tetragonal HgZnSiTe4 (space group I-4); r2SCAN+rVV10; frequency of the lowest-lying optic mode at the zone centre: 42 cm⁻¹; frequency of the highest optical mode at the Γ point (LO–TO splitting included): 369 cm⁻¹
Na2PdAs2 (space group Cmcm); r2SCAN+rVV10; frequency of the lowest-lying optic mode at the zone centre: 19 cm⁻¹; frequency of the highest optical mode at the Γ point (LO–TO splitting included): 301 cm⁻¹
Ga4SiS4 (space group Pa-3); r2SCAN+rVV10; frequency of the lowest-lying optic mode at the zone centre: 69 cm⁻¹; frequency of the highest optical mode at the Γ point (LO–TO splitting included): 395 cm⁻¹; Pekar factor 1/ε_∞ − 1/ε_0: 0.0430
monoclinic SrSnP2Se6 (space group P21); r2SCAN+rVV10; frequency of the lowest-lying optic mode at the zone centre: 30 cm⁻¹; frequency of the highest optical mode at the Γ point (LO–TO splitting included): 481 cm⁻¹; average frequency of the IR-active modes: 54 cm⁻¹
monoclinic LiBeSnF7 (space group P21/c); r2SCAN+rVV10; frequency of the lowest-lying optic mode at the zone centre: 26 cm⁻¹; frequency of the highest optical mode at the Γ point (LO–TO splitting included): 1030 cm⁻¹
HgICl (space group Pmc21); r2SCAN+D4; frequency of the lowest-lying optic mode at the zone centre: 11 cm⁻¹; frequency of the highest optical mode at the Γ point (LO–TO splitting included): 261 cm⁻¹
SbAsO3 (space group P21/c); r2SCAN+rVV10; frequency of the lowest-lying optic mode at the zone centre: 18 cm⁻¹; frequency of the highest optical mode at the Γ point (LO–TO splitting included): 880 cm⁻¹; lowest principal static relative permittivity: 6.57
monoclinic Li2AlCl5 (space group P21); r2SCAN+rVV10; frequency of the lowest-lying optic mode at the zone centre: 49 cm⁻¹; frequency of the highest optical mode at the Γ point (LO–TO splitting included): 547 cm⁻¹